Relaxed structures from a DFT study of these cases:
- an O vacancy with added S near the interface of amorphous ZrO2 on amorphous Al2O3
- an O vacancy near the interface of amorphous ZrO2 on amorphous Al2O3

They can include metastable forms and reference structures, such as a clean host or a free molecule. Learned potentials proposed many of the starting structures, and made any amorphous part.

A periodic cell (Al52O157SZr40, charge +3, net moment 1 μB), relaxed in r2SCAN:
250
Lattice="11 0 0 0 11 0 0 0 23.5601" pbc="T T T"
O 0.703 4.521 0.135
Zr 0.009 6.55 0.177
Zr 4.603 2.277 0.419
Zr 1.069 9.465 0.353
O 2.284 0.138 0.538
O 9.6 3.097 0.528
O 3.806 5.373 0.491
O 6.971 7.181 0.557
Zr 8.096 1.813 0.794
O 9.919 8.227 0.987
Zr 7.925 8.87 0.985
Zr 4.403 10.002 1.008
O 4.299 7.745 1.423
O 8.501 10.922 1.402
O 1.383 7.595 1.464
O 7.421 4.931 1.581
O 0.857 1.95 1.658
O 6.217 9.774 1.759
Zr 5.349 5.758 1.895
O 4.277 1.059 1.979
O 4.97 3.655 2.029
O 10.162 5.813 2.107
Zr 10.99 3.796 2.16
O 0.599 9.901 2.345
O 6.927 1.622 2.576
Zr 2.034 0.581 2.744
O 3.216 9.824 2.663
Zr 10.562 8.106 2.943
O 1.597 4.395 3.052
O 8.447 8.913 3.066
Zr 2.912 7.894 3.23
Zr 7.398 10.764 3.323
Zr 8.308 5.309 3.353
O 3.881 6.114 3.363
O 6.622 6.655 3.386
Zr 5.151 2.331 3.577
O 9.485 3.563 3.584
O 3.301 1.502 4.141
O 1.121 7.245 4.065
O 6.943 3.922 4.216
O 8.963 0.701 4.28
O 9.374 6.938 4.349
O 0.947 0.743 4.461
O 6.145 9.623 4.522
Zr 2.7 4.906 4.61
O 4.403 3.842 4.715
Zr 7.458 7.896 4.835
Zr 8.297 2.515 5.029
O 10.726 9.011 4.969
O 3.478 8.4 5.113
O 6.393 1.511 5.183
O 1.759 3.322 5.587
Zr 10.399 10.974 5.555
O 7.516 5.97 5.722
O 8.673 9.453 5.674
Zr 10.913 7.067 5.95
Zr 2.361 1.379 5.981
Zr 5.822 4.739 5.969
O 1.579 5.835 6.11
Zr 4.796 9.411 6.168
O 10.083 2.008 6.3
O 10.151 5.172 6.298
O 4.146 0.369 6.4
O 4.135 5.895 6.372
O 7.693 3.441 6.735
O 6.539 8.309 6.656
O 1.294 10.838 6.742
O 4.85 3.249 7.195
Zr 0.69 4.041 7.154
Zr 5.806 1.41 7.345
O 1.072 8.051 7.363
O 7.825 0.741 7.472
Zr 8.459 5.25 7.552
Zr 2.844 6.853 7.61
Zr 7.871 9.618 7.61
O 9.937 10.475 7.61
O 9.292 7.322 7.732
O 1.666 2.305 7.904
O 6.389 5.323 7.962
O 3.777 8.682 7.977
O 5.878 10.336 7.994
Zr 9.508 1.61 8.269
O 10.006 3.696 8.434
Zr 0.743 9.826 8.396
O 1.472 5.409 8.489
Zr 5.115 4.205 9.013
O 4.146 1.054 9.079
O 6.279 2.39 9.113
O 3.993 6.02 9.328
O 0.017 0.777 9.515
Zr 4.338 10.049 9.501
O 8.57 5.519 9.588
O 8.379 9.277 9.551
O 2.199 10.456 9.717
Zr 2.203 1.765 9.821
O 3.227 3.633 9.805
Zr 9.437 7.39 9.88
O 0.005 8.74 10.023
O 8.895 2.142 10.133
O 2.198 7.417 10.233
O 5.779 8.39 10.286
Zr 2.047 5.271 10.41
O 0.821 3.623 10.623
Zr 9.605 4.008 10.606
O 5.799 10.831 10.845
Zr 5.501 1.783 10.874
Zr 4.223 7.314 10.928
O 5.715 3.933 10.998
O 10.688 6.024 11.032
Zr 7.301 9.543 11.26
Zr 10.184 0.822 11.45
O 3.578 9.173 11.396
O 3.631 1.613 11.465
Zr 1.492 9.018 11.503
O 8.306 7.63 11.565
O 1.262 1.387 11.799
O 8.225 0.341 11.963
O 8.354 4.413 12.216
O 3.086 5.981 12.168
O 10.185 2.689 12.268
O 10.923 10.082 12.313
Al 0.886 3.149 12.381
Al 6.674 4.051 12.44
O 6.447 2.239 12.839
S 5.751 6.284 12.778
Al 10.79 6.251 12.8
Al 2.727 1.214 12.94
O 1.026 7.534 13.01
O 0.728 4.801 13.185
Al 7.791 7.347 13.292
O 7.299 9.095 13.258
O 2.132 10.459 13.425
Al 8.206 1.337 13.523
O 2.247 2.908 13.531
O 9.239 6.295 13.729
Al 2.525 6.756 13.683
O 4.263 0.676 13.801
O 9.865 0.709 13.907
Al 0.357 10.658 14.075
O 6.805 4.409 14.196
Al 8.589 4.547 14.239
O 4.888 5.965 14.234
O 3.509 8.176 14.161
Al 5.633 1.585 14.338
Al 3.634 10.033 14.42
O 8.748 2.793 14.473
O 7.036 0.543 14.664
Al 1.616 4.087 14.821
Al 6.979 9.777 14.848
O 6.937 7.334 15.006
O 0.934 1.194 15.068
Al 10.311 2.112 15.112
Al 5.013 7.669 15.1
O 2.272 5.786 15.173
O 5.28 9.475 15.207
Al 5.588 4.558 15.386
O 10.888 9.651 15.436
O 10.898 3.871 15.455
O 5.249 2.776 15.623
O 8.285 9.265 15.912
O 8.536 5.187 16.008
O 3.185 10.829 15.975
Al 2.237 1.349 16.232
O 2.443 3.186 16.162
Al 8.287 7.426 16.196
O 10.04 7.119 16.422
O 9.764 1.265 16.563
Al 10.314 5.216 16.619
Al 9.409 10.474 16.608
O 4.394 7.183 16.678
Al 0.131 8.481 16.723
Al 2.414 6.28 16.954
O 5.915 4.916 17.081
O 1.721 7.936 17.338
Al 5.585 2.371 17.408
Al 4.25 10.418 17.35
O 7.312 2.885 17.548
Al 7.718 4.711 17.547
O 0.828 5.532 17.467
O 5.429 0.681 17.692
O 7.383 7.138 17.69
O 8.071 0.052 17.814
Al 8.602 1.716 17.778
O 2.561 1.536 17.939
Al 5.618 7.572 17.92
O 10.411 9.706 17.855
Al 2.591 3.389 17.954
O 5.468 9.296 18.044
O 3.249 5.169 18.07
O 9.665 4.449 18.156
O 2.896 10.11 18.462
O 4.449 3.15 18.58
Al 4.938 4.958 18.659
Al 6.756 10.37 18.758
Al 2.101 8.66 18.921
O 1.197 3.558 19.086
Al 0.221 5.058 19.169
O 7.64 5.142 19.288
O 5.31 6.593 19.318
O 9.177 2.106 19.363
Al 2.61 0.556 19.513
Al 7.988 7.034 19.461
Al 10.678 10.403 19.463
O 7.527 8.936 19.589
O 0.799 0.703 19.736
O 9.703 6.977 19.68
Al 8.848 3.883 19.823
O 0.687 9.029 19.908
O 1.11 6.282 20.163
O 3.055 7.934 20.174
O 6.658 0.464 20.265
Al 0.912 2.383 20.393
O 5.305 4.452 20.445
O 2.68 2.054 20.503
Al 3.927 3.243 20.615
Al 10.985 7.588 20.634
O 9.409 10.791 20.587
Al 8.238 1.292 20.706
O 10.33 4.239 20.743
O 3.702 10.687 20.779
Al 2.672 6.335 21.014
O 7.839 3.066 21.068
Al 5.742 6.107 21.136
O 7.238 7.054 21.148
Al 7.184 8.802 21.301
O 2.931 4.562 21.352
Al 3.926 8.938 21.372
Al 5.248 0.331 21.451
O 5.028 2.255 21.61
O 5.607 9.418 21.712
Al 6.362 3.479 21.831
O 4.35 6.963 21.905
O 0.391 2.401 22.115
O 0.08 8.087 22.342
Al 9.459 10.635 22.338
O 8.399 1.022 22.49
O 6.4 5.094 22.532
Al 10.32 3.855 22.562
O 8.316 9.304 22.562
O 1.98 6.404 22.724
O 9.379 5.5 22.935
O 3.091 8.903 23.046
Al 2.465 4.557 23.124
O 10.994 10.953 23.093
O 5.081 0.385 23.237
O 2.724 2.783 23.43
Al 1.239 1.536 23.476
O 6.547 2.747 23.507
Al 7.717 5.686 23.524
Al 3.471 7.098 23.518

A periodic cell (Al52O157SZr40, charge +3, net moment 1 μB), relaxed in r2SCAN:
250
Lattice="11 0 0 0 11 0 0 0 23.5601" pbc="T T T"
Al 3.343 7.101 0.022
O 0.776 4.471 0.112
Zr 0.098 6.507 0.138
Zr 1.169 9.423 0.343
Zr 4.645 2.273 0.431
O 9.673 3.058 0.505
O 3.79 5.368 0.485
O 7.182 7.211 0.509
O 2.376 0.109 0.554
Zr 8.159 1.81 0.836
Zr 4.515 9.962 0.957
O 10.159 8.217 1.08
Zr 8.122 8.851 1.094
O 1.754 7.519 1.183
O 4.442 7.735 1.349
O 8.612 10.942 1.473
O 0.909 1.874 1.644
O 7.51 4.897 1.565
O 6.34 9.763 1.712
Zr 5.39 5.74 1.845
O 4.357 1.108 2.009
O 5.04 3.672 1.999
O 10.331 5.784 2.09
Zr 0.052 3.732 2.16
O 0.877 9.725 2.381
Zr 2.105 0.51 2.745
O 7.031 1.673 2.653
O 3.447 9.857 2.657
O 1.69 4.206 3.034
Zr 10.787 7.866 3.049
Zr 3.094 7.895 3.139
O 8.503 8.942 3.172
O 6.715 6.637 3.333
Zr 7.392 10.771 3.321
Zr 8.307 5.245 3.375
O 4.033 6.105 3.351
Zr 5.147 2.398 3.61
O 9.497 3.484 3.568
O 1.457 6.889 3.703
O 3.312 1.447 4.203
O 6.947 3.93 4.276
O 9.412 6.845 4.322
O 0.89 0.741 4.428
O 8.871 0.511 4.558
Zr 2.574 5.091 4.573
O 6.184 9.627 4.555
O 4.333 3.896 4.684
Zr 7.441 7.885 4.853
O 0.094 8.83 4.869
Zr 8.311 2.47 5.091
O 3.489 8.394 5.075
O 6.322 1.515 5.203
Zr 10.49 10.625 5.493
O 1.734 3.45 5.611
O 7.401 6.01 5.819
Zr 2.188 1.465 5.944
Zr 5.693 4.772 5.999
O 8.853 8.97 5.953
O 1.313 5.986 6.089
Zr 10.501 7.22 6.213
Zr 4.772 9.38 6.168
O 10.046 2.202 6.317
O 9.918 5.205 6.335
O 3.948 5.907 6.346
O 4.019 0.444 6.377
O 6.446 8.311 6.678
O 7.55 3.39 6.788
O 1.236 10.847 6.756
Zr 0.498 4.124 7.073
O 4.762 3.283 7.216
Zr 5.766 1.472 7.307
O 7.783 0.777 7.511
O 0.891 8.123 7.479
Zr 2.645 6.868 7.579
Zr 7.806 9.655 7.619
O 9.881 10.525 7.561
Zr 8.293 5.191 7.682
O 1.396 2.349 7.889
O 9.238 7.208 7.9
O 5.783 10.393 7.872
O 6.248 5.293 8.046
O 3.695 8.692 7.97
Zr 9.49 1.656 8.226
O 9.861 3.776 8.487
O 1.343 5.415 8.479
Zr 0.648 9.897 8.48
O 3.874 1.033 8.578
Zr 4.98 4.13 9.093
O 6.097 2.308 9.193
O 3.852 5.984 9.266
Zr 4.231 10.118 9.42
O 10.904 0.773 9.549
O 8.324 9.297 9.543
Zr 2.096 1.808 9.713
O 8.451 5.54 9.739
O 2.137 10.529 9.709
O 3.089 3.626 9.835
Zr 9.432 7.393 9.979
O 8.819 2.163 10.144
O 10.945 8.793 10.11
O 2.104 7.446 10.201
O 5.745 8.424 10.179
Zr 1.934 5.321 10.408
O 5.834 10.854 10.508
O 0.707 3.656 10.611
Zr 9.535 4.017 10.655
Zr 4.175 7.331 10.782
Zr 5.798 1.737 11.091
O 5.645 3.865 11.065
O 10.676 6.05 11.097
O 3.799 1.433 11.224
Zr 7.185 9.528 11.225
O 3.546 9.201 11.307
Zr 10.074 0.834 11.475
Zr 1.471 8.997 11.571
O 1.307 1.419 11.693
O 8.413 7.812 11.661
O 7.999 0.482 11.968
O 3.134 6.002 12.091
O 10.179 2.656 12.307
Al 0.895 3.118 12.342
O 8.303 4.386 12.302
O 10.89 10.143 12.342
S 5.95 6.467 12.378
Al 6.569 4.228 12.502
Al 2.812 1.2 12.75
Al 10.842 6.264 12.876
O 6.434 2.373 13.014
O 1.132 7.504 13.028
O 0.727 4.749 13.174
Al 7.78 7.445 13.324
O 7.131 9.174 13.273
O 2.123 10.509 13.37
O 2.297 2.869 13.462
Al 8.119 1.408 13.595
O 4.335 0.642 13.671
Al 2.771 6.67 13.734
O 9.235 6.339 13.752
O 9.762 0.722 13.921
O 3.587 8.246 14.125
Al 0.329 10.728 14.073
O 6.714 4.604 14.248
Al 8.505 4.6 14.232
Al 5.571 1.615 14.42
Al 3.608 10.063 14.377
O 8.683 2.853 14.537
O 4.487 5.928 14.537
O 6.979 0.584 14.745
Al 1.573 4.092 14.782
Al 6.909 9.816 14.902
O 6.88 7.352 15.008
O 0.86 1.252 15.053
Al 10.248 2.153 15.123
O 2.048 5.838 15.195
Al 4.977 7.614 15.154
Al 5.393 4.653 15.363
O 5.231 9.526 15.436
O 10.881 9.694 15.431
O 10.857 3.902 15.476
O 5.15 2.848 15.619
O 8.28 9.264 15.869
O 3.161 10.893 15.888
O 8.518 5.232 16.032
O 2.398 3.222 16.131
Al 2.213 1.377 16.182
Al 8.254 7.435 16.196
O 10.021 7.15 16.42
O 9.705 1.273 16.561
Al 10.297 5.28 16.587
Al 9.41 10.473 16.577
Al 0.126 8.508 16.707
O 4.374 7.33 16.801
Al 2.31 6.27 16.95
O 5.874 4.941 17.081
Al 4.389 10.32 17.154
O 1.69 7.932 17.32
Al 5.508 2.389 17.361
Al 7.617 4.63 17.435
O 5.364 0.718 17.516
O 7.258 2.857 17.52
O 0.752 5.529 17.53
O 7.406 7.202 17.741
Al 8.52 1.661 17.769
O 10.402 9.715 17.849
O 8.059 10.991 17.812
O 2.521 1.565 17.89
Al 2.538 3.394 17.933
O 3.21 5.175 18.026
Al 5.632 7.618 17.994
O 9.627 4.432 18.189
O 5.573 9.336 18.185
O 3.007 10.091 18.332
O 4.422 3.178 18.583
Al 4.889 4.987 18.627
Al 2.198 8.671 18.86
Al 6.898 10.272 18.888
O 1.169 3.551 19.107
Al 0.232 5.099 19.248
O 7.825 5.102 19.179
O 9.152 2.062 19.333
O 5.346 6.561 19.343
Al 2.73 0.519 19.406
Al 8.116 7.106 19.456
Al 10.749 10.395 19.451
O 0.909 0.654 19.713
O 9.828 6.889 19.657
O 7.725 8.918 19.727
Al 8.926 3.782 19.855
O 0.768 9.015 19.854
O 1.221 6.285 20.13
O 3.149 7.93 20.111
O 6.731 0.453 20.27
O 2.801 2.015 20.43
Al 1.048 2.31 20.38
O 5.497 4.418 20.388
Al 4.059 3.199 20.534
Al 0.101 7.582 20.613
O 9.508 10.81 20.606
Al 8.299 1.26 20.748
O 3.807 10.645 20.71
O 10.353 4.268 20.754
Al 2.788 6.323 20.965
O 7.93 3.054 21.123
O 7.314 6.963 21.112
Al 5.771 6.075 21.171
O 3.093 4.535 21.269
Al 4.016 8.898 21.347
Al 5.309 0.314 21.441
Al 7.285 8.706 21.434
O 5.124 2.236 21.574
O 5.702 9.381 21.724
Al 6.434 3.456 21.865
O 4.38 6.949 21.907
O 0.466 2.373 22.072
O 0.125 8.069 22.315
Al 9.548 10.623 22.357
O 8.447 0.978 22.524
Al 10.396 3.823 22.559
O 6.424 5.079 22.585
O 1.997 6.31 22.594
O 8.451 9.267 22.628
O 9.458 5.47 22.929
O 3.151 8.91 22.986
Al 2.529 4.52 23.051
O 0.084 10.944 23.101
O 5.129 0.387 23.219
O 2.78 2.746 23.372
Al 1.3 1.49 23.468
O 6.603 2.71 23.521
Al 7.804 5.663 23.526

A periodic cell (Al52O157SZr40, charge +4), relaxed in r2SCAN:
250
Lattice="11 0 0 0 11 0 0 0 23.5601" pbc="T T T"
O 0.702 4.505 0.14
Al 3.276 7.131 0.063
Zr 0.017 6.545 0.164
Zr 4.604 2.277 0.415
Zr 1.086 9.453 0.36
O 9.601 3.098 0.521
O 3.731 5.403 0.518
O 7.061 7.212 0.546
O 2.299 0.134 0.572
Zr 8.105 1.815 0.811
O 10.066 8.278 1.037
Zr 8.017 8.883 1.035
Zr 4.44 9.995 1.013
O 1.654 7.534 1.27
O 4.356 7.775 1.399
O 8.548 10.934 1.424
O 7.435 4.939 1.585
O 0.847 1.931 1.665
O 6.282 9.799 1.741
Zr 5.338 5.789 1.86
O 4.322 1.083 1.98
O 4.985 3.677 1.994
O 10.196 5.857 2.109
Zr 10.994 3.78 2.151
O 0.761 9.772 2.395
O 6.955 1.637 2.595
O 3.34 9.868 2.709
Zr 2.066 0.57 2.759
O 1.621 4.342 3.02
Zr 10.611 8.037 3.035
O 8.479 8.924 3.103
Zr 2.953 7.928 3.207
Zr 8.287 5.315 3.37
O 3.922 6.147 3.353
O 6.64 6.675 3.369
Zr 7.391 10.776 3.365
Zr 5.15 2.373 3.57
O 9.477 3.565 3.568
O 1.229 7.053 3.906
O 3.3 1.535 4.134
O 6.933 3.929 4.226
O 8.991 0.68 4.275
O 9.367 6.934 4.396
O 0.944 0.727 4.451
O 6.086 9.603 4.494
Zr 2.631 5.002 4.574
O 4.367 3.901 4.668
Zr 7.438 7.921 4.865
Zr 8.329 2.495 5.02
O 10.887 8.937 4.955
O 3.421 8.396 5.139
O 6.403 1.484 5.16
Zr 10.402 10.831 5.528
O 1.765 3.376 5.584
O 7.482 5.98 5.731
O 8.561 9.499 5.704
Zr 2.318 1.405 5.957
Zr 5.775 4.758 5.951
O 1.519 5.887 6.133
Zr 10.824 7.106 6.064
Zr 4.743 9.426 6.167
O 10.066 1.99 6.285
O 10.111 5.137 6.275
O 4.108 0.395 6.387
O 4.096 5.917 6.371
O 7.668 3.421 6.724
O 6.467 8.31 6.666
O 1.272 10.849 6.753
Zr 0.669 4.061 7.141
O 4.821 3.268 7.169
Zr 5.779 1.432 7.32
O 1.055 8.076 7.422
O 7.792 0.761 7.506
Zr 8.438 5.202 7.544
Zr 2.815 6.875 7.608
Zr 7.804 9.652 7.597
O 9.91 10.456 7.602
O 9.345 7.275 7.703
O 1.632 2.319 7.901
O 6.367 5.327 7.952
O 3.745 8.704 7.992
O 5.826 10.364 7.977
Zr 9.506 1.601 8.236
O 9.981 3.699 8.43
Zr 0.727 9.858 8.41
O 1.443 5.424 8.499
Zr 5.088 4.219 8.999
O 4.114 1.071 9.078
O 6.242 2.413 9.095
O 3.963 6.037 9.333
O 0.002 0.774 9.512
O 8.358 9.243 9.536
Zr 4.314 10.066 9.503
O 8.551 5.524 9.582
O 2.181 10.468 9.748
Zr 2.181 1.776 9.812
O 3.204 3.644 9.808
Zr 9.424 7.386 9.886
O 10.991 8.74 10.042
O 8.888 2.139 10.127
O 2.17 7.426 10.267
O 5.765 8.395 10.293
Zr 2.021 5.277 10.406
O 0.797 3.628 10.627
Zr 9.583 4.005 10.596
O 5.801 10.849 10.819
Zr 5.476 1.797 10.855
Zr 4.21 7.321 10.933
O 5.701 3.943 10.989
O 10.67 6.028 11.041
Zr 7.288 9.546 11.251
Zr 10.167 0.831 11.44
O 3.572 9.178 11.407
O 3.614 1.619 11.465
Zr 1.482 9.039 11.513
O 8.305 7.643 11.583
O 1.238 1.394 11.803
O 8.218 0.333 11.97
O 8.337 4.424 12.222
O 3.084 5.992 12.18
O 10.161 2.697 12.273
O 10.899 10.088 12.319
Al 0.866 3.155 12.383
Al 6.657 4.049 12.435
O 6.434 2.241 12.833
S 5.73 6.264 12.795
Al 10.779 6.263 12.806
Al 2.71 1.218 12.934
O 1.02 7.542 13.027
O 0.712 4.807 13.196
Al 7.772 7.361 13.297
O 7.221 9.094 13.26
O 2.116 10.458 13.419
Al 8.193 1.338 13.52
O 2.234 2.913 13.527
O 9.224 6.307 13.739
Al 2.519 6.771 13.691
O 4.249 0.674 13.803
O 9.849 0.713 13.917
Al 0.342 10.661 14.071
O 6.794 4.406 14.201
Al 8.578 4.558 14.223
O 3.525 8.186 14.165
Al 5.619 1.589 14.331
O 4.875 5.962 14.255
Al 3.615 10.037 14.416
O 8.742 2.802 14.47
O 7.022 0.55 14.666
Al 1.617 4.092 14.817
Al 6.959 9.786 14.86
O 6.92 7.334 15.019
O 0.926 1.196 15.064
Al 10.305 2.112 15.117
Al 5.01 7.673 15.12
O 2.275 5.79 15.175
O 5.261 9.492 15.292
Al 5.576 4.554 15.392
O 10.883 9.652 15.436
O 10.902 3.866 15.465
O 5.242 2.774 15.627
O 8.284 9.262 15.898
O 8.54 5.18 16.009
O 3.165 10.821 15.97
Al 2.237 1.347 16.222
O 2.448 3.185 16.153
Al 8.285 7.427 16.2
O 10.042 7.113 16.433
O 9.761 1.261 16.566
Al 10.317 5.217 16.614
Al 9.415 10.466 16.6
O 4.38 7.184 16.696
Al 0.135 8.478 16.72
Al 2.441 6.282 16.95
O 5.921 4.917 17.084
O 1.724 7.928 17.331
Al 4.3 10.371 17.288
Al 5.588 2.35 17.403
O 7.315 2.871 17.547
Al 7.715 4.686 17.53
O 0.845 5.52 17.459
O 5.439 0.66 17.664
O 7.386 7.149 17.702
O 8.083 0.033 17.822
Al 8.602 1.699 17.787
O 2.571 1.537 17.927
Al 2.612 3.383 17.94
Al 5.618 7.559 17.934
O 10.412 9.696 17.853
O 3.265 5.154 18.062
O 5.495 9.279 18.079
O 9.685 4.443 18.163
O 2.941 10.094 18.436
O 4.466 3.139 18.592
Al 4.952 4.95 18.668
Al 6.774 10.358 18.777
Al 2.122 8.654 18.91
O 1.215 3.541 19.078
Al 0.245 5.051 19.171
O 7.671 5.135 19.27
O 5.315 6.581 19.332
O 9.183 2.104 19.367
Al 2.628 0.543 19.475
Al 7.99 7.033 19.468
Al 10.687 10.392 19.46
O 7.569 8.934 19.626
O 0.818 0.689 19.716
O 9.704 6.968 19.7
Al 8.873 3.875 19.829
O 0.706 9.022 19.895
O 1.139 6.291 20.111
O 3.083 7.93 20.152
O 6.674 0.471 20.259
Al 0.912 2.358 20.391
O 2.696 2.045 20.479
O 5.349 4.45 20.453
Al 3.962 3.231 20.598
Al 0.012 7.58 20.63
O 9.428 10.796 20.592
Al 8.249 1.294 20.721
O 10.362 4.24 20.735
O 3.709 10.687 20.76
Al 2.696 6.327 20.995
O 7.87 3.081 21.089
O 7.221 7.041 21.145
Al 5.705 6.115 21.186
O 2.967 4.547 21.322
Al 7.213 8.789 21.345
Al 5.264 0.326 21.442
Al 3.94 8.895 21.394
O 5.051 2.247 21.595
O 5.621 9.418 21.681
Al 6.38 3.483 21.844
O 4.309 6.971 21.941
O 0.397 2.388 22.108
O 0.067 8.084 22.33
Al 9.483 10.639 22.344
O 8.403 1.012 22.5
Al 10.332 3.847 22.562
O 6.386 5.101 22.573
O 1.924 6.351 22.637
O 8.357 9.297 22.586
O 9.393 5.495 22.92
O 3.076 8.93 23.029
Al 2.459 4.547 23.1
O 0.016 10.961 23.102
O 5.078 0.377 23.221
O 2.724 2.772 23.408
Al 1.239 1.519 23.488
O 6.556 2.737 23.506
Al 7.739 5.684 23.535
